DFT results

NaBa2LaF8 [I-4m2] by DFT-r2SCAN -> absolute value of eQV_zz/h at the lanthanum nucleus 5.74 MHz, highest pure quadrupole resonance frequency of lanthanum 1.23 MHz, fluorine electric field gradient (Vzz) 1.30 ×10²¹ V/m², F quadrupolar asymmetry parameter ηQ 0.18
monoclinic Al₂GaLa₈ [C2/m] by DFT-r2SCAN -> absolute value of eQV_zz/h at the aluminum nucleus 4.71 MHz, highest pure quadrupole resonance frequency of aluminum 1.36 MHz
trigonal Ag₂LaBaSb₂ [P3̄m1] by r2SCAN+rVV10 -> absolute value of eQV_zz/h at the antimony nucleus 156 MHz, highest pure quadrupole resonance frequency of antimony 46.7 MHz
monoclinic MnBiSe₂I [C2/m] by r2SCAN+rVV10 -> absolute value of eQV_zz/h at the iodine nucleus 297 MHz, highest pure quadrupole resonance frequency of iodine 89.1 MHz
ZnMnInS4 [Imma] by DFT-r2SCAN -> absolute value of eQV_zz/h at the manganese nucleus 8.24 MHz, highest pure quadrupole resonance frequency of manganese 2.45 MHz, indium electric field gradient (Vzz) -1.74 ×10²¹ V/m², In quadrupolar asymmetry parameter ηQ 0.03, absolute value of eQV_zz/h at the indium nucleus 32.4 MHz, highest pure quadrupole resonance frequency of indium 5.41 MHz
monoclinic ThCaRb₂O₄ [P2/m] by DFT-r2SCAN -> absolute value of eQV_zz/h at the thorium nucleus 4085 MHz, highest pure quadrupole resonance frequency of thorium 1220 MHz
ThTcAsN [P4/nmm] by DFT-r2SCAN -> absolute value of eQV_zz/h at the technetium nucleus 10.1 MHz, highest pure quadrupole resonance frequency of technetium 1.68 MHz, arsenic electric field gradient (Vzz) -5.40 ×10²¹ V/m², As quadrupolar asymmetry parameter ηQ 0.00, absolute value of eQV_zz/h at the arsenic nucleus 40.6 MHz, highest pure quadrupole resonance frequency of arsenic 20.3 MHz
tetragonal AlNbTi₂C [P4/mmm] by DFT-r2SCAN -> absolute value of eQV_zz/h at the niobium nucleus 169 MHz, highest pure quadrupole resonance frequency of niobium 28.2 MHz, aluminum electric field gradient (Vzz) 0.67 ×10²¹ V/m², Al quadrupolar asymmetry parameter ηQ 0.00, absolute value of eQV_zz/h at the aluminum nucleus 2.38 MHz, highest pure quadrupole resonance frequency of aluminum 0.714 MHz
Ca2MnGeO6 [P21/c] by r2SCAN+U -> absolute value of eQV_zz/h at the manganese nucleus 2.58 MHz, highest pure quadrupole resonance frequency of manganese 0.722 MHz, germanium electric field gradient (Vzz) -0.36 ×10²¹ V/m², Ge quadrupolar asymmetry parameter ηQ 0.81, absolute value of eQV_zz/h at the germanium nucleus 1.73 MHz, highest pure quadrupole resonance frequency of germanium 0.272 MHz
UTaB4 [P6/mmm] by DFT-r2SCAN -> absolute value of eQV_zz/h at the boron nucleus 0.101 MHz, highest pure quadrupole resonance frequency of boron 0.051 MHz
triclinic (C₆H₁₈N₂)Cl₂ [P1̄] by r2SCAN+rVV10 -> absolute value of eQV_zz/h at the chlorine nucleus 6.44 MHz, highest pure quadrupole resonance frequency of chlorine 3.27 MHz
monoclinic V₂Sc₂C₃ [C2/m] by DFT-r2SCAN -> absolute value of eQV_zz/h at the vanadium nucleus 10.1 MHz, highest pure quadrupole resonance frequency of vanadium 2.11 MHz
rhombohedral Be₂CeKH₈ [R3̄m] by DFT-r2SCAN -> absolute value of eQV_zz/h at the beryllium nucleus 0.505 MHz, highest pure quadrupole resonance frequency of beryllium 0.252 MHz
skutterudite NiSb₃ by DFT-r2SCAN -> absolute value of eQV_zz/h at the antimony nucleus 132 MHz, highest pure quadrupole resonance frequency of antimony 35.7 MHz
trigonal ReAgKCl₆ [P3̄1c] by r2SCAN+rVV10 -> absolute value of eQV_zz/h at the chlorine nucleus 28.4 MHz, highest pure quadrupole resonance frequency of chlorine 14.4 MHz
tetragonal CdAg₂SiO₄ [I4̄] by DFT-r2SCAN -> absolute value of eQV_zz/h at the oxygen nucleus 2.21 MHz, highest pure quadrupole resonance frequency of oxygen 0.608 MHz
orthorhombic Pt₁₀CaSr [Pmmm] by DFT-r2SCAN -> absolute value of eQV_zz/h at the calcium nucleus 3.23 MHz, highest pure quadrupole resonance frequency of calcium 0.691 MHz
tetragonal In₉HfLa₂ [P4/mmm] by DFT-r2SCAN -> absolute value of eQV_zz/h at the hafnium nucleus 890 MHz, highest pure quadrupole resonance frequency of hafnium 191 MHz
orthorhombic AlMgSi [Pnma] by DFT-r2SCAN -> absolute value of eQV_zz/h at the aluminum nucleus 1.27 MHz, highest pure quadrupole resonance frequency of aluminum 0.372 MHz, silicon electric field gradient (Vzz) 1.19 ×10²¹ V/m², Si quadrupolar asymmetry parameter ηQ 0.70
orthorhombic RhSrCsF₆ [Imma] by DFT-r2SCAN -> absolute value of eQV_zz/h at the strontium nucleus 60.4 MHz, highest pure quadrupole resonance frequency of strontium 9.45 MHz, rhodium electric field gradient (Vzz) 11.1 ×10²¹ V/m², Rh quadrupolar asymmetry parameter ηQ 0.06
tetragonal ZrLa₂N₂S₂ [I4/mmm] by DFT-r2SCAN -> absolute value of eQV_zz/h at the zirconium nucleus 111 MHz, highest pure quadrupole resonance frequency of zirconium 33.3 MHz, nitrogen electric field gradient (Vzz) -4.57 ×10²¹ V/m², N quadrupolar asymmetry parameter ηQ 0.33, absolute value of eQV_zz/h at the nitrogen nucleus 2.26 MHz, highest pure quadrupole resonance frequency of nitrogen 1.88 MHz
hexagonal V₆MgGe₆ [P6/mmm] by DFT-r2SCAN -> absolute value of eQV_zz/h at the vanadium nucleus 8.16 MHz, highest pure quadrupole resonance frequency of vanadium 1.58 MHz
monoclinic BiSc₆As₂S₃ [C2/m] by DFT-r2SCAN -> absolute value of eQV_zz/h at the arsenic nucleus 5.73 MHz, highest pure quadrupole resonance frequency of arsenic 2.92 MHz
Ca2Zn3Al6 [P-62m] by DFT-r2SCAN -> absolute value of eQV_zz/h at the zinc nucleus 7.41 MHz, highest pure quadrupole resonance frequency of zinc 2.11 MHz